Calculated properties

Q: What does MACE-MPA-0 (machine-learned potential) give for In6SbAs5 in P31m?
A: The shear modulus (VRH average) is 20.47 GPa, the VRH Young's modulus is 53.91 GPa, the maximum zone-centre vibrational frequency of the computational cell is 211.5 cm⁻¹ and the InSb–InAs mixing energy (P63mc endmembers as reference) is 6.407 meV/atom.

Q: What does PBEsol give for cubic Al4PN3 in P-43m?
A: The shear modulus (VRH average) is 81.89 GPa, the VRH Young's modulus is 209.0 GPa, the maximum zone-centre vibrational frequency of the computational cell is 564.0 cm⁻¹, the AlN–AlP mixing energy (F-43m endmembers as reference) is 270.5 meV/atom, the Poisson's ratio from the Hill-averaged bulk and shear moduli is 0.276 and the Vickers hardness HV from an empirical formula is 12.37 GPa.